We ran r2SCAN on ordered GaP$_{0.2}$As$_{0.2}$Sb$_{0.6}$ in R3m (ε_[11$\bar{2}$0] = +1%, uniaxial) and found that its lowest zone-center optical phonon frequency (negative if imaginary) is 37.33 cm⁻¹.
We ran HSE06 on ordered Mg$_{0.2}$Zn$_{0.8}$S$_{0.6}$Se$_{0.4}$ in R3m (remark: doubtful: it includes the strain energy of another functional's geometry) and found that its E$_{form}$ is -1.0 eV per atom.
When ScMo$_{5}$ in C2/m is calculated with HSEsol, the mean atomic volume is 16 Å³ per atom.
We ran r2SCAN on ordered Si$_{0.5}$Ge$_{0.125}$Sn$_{0.375}$ in Cm and found that its E$_{form}$ is 0.1 eV per atom.
When K2YO6I in Fm-3m (+1% biaxial strain in the (001) plane) is calculated with HSE06, the mass density is 4.599 g/cm^3, the avg. NN distance r$_{NN}$ is 2.118 Å, the shortest Y–neighbor distance in the first coordination shell is 2.221 Å, the first-shell Y bond distance (max.) is 2.270 Å and the lattice strain perpendicular to the (001) planes is -0.410 %.
When HgBeS2 in Cm is calculated with HSE06, the E$_{form}$ is -0.7 eV per atom.
When TiNbP$_{2}$ in P$\bar{3}$m1 is calculated with MACE-MPA-0 (machine-learned potential) (remark: without LO-TO splitting), the maximum zone-center phonon frequency (no LO-TO splitting) is 371 cm⁻¹.
We ran PBEsol on BaRhIrGa$_{2}$ in I$\bar{4}$m2 (remark: without LO-TO splitting) and found that its maximum zone-center phonon frequency (no LO-TO splitting) is 245 cm⁻¹.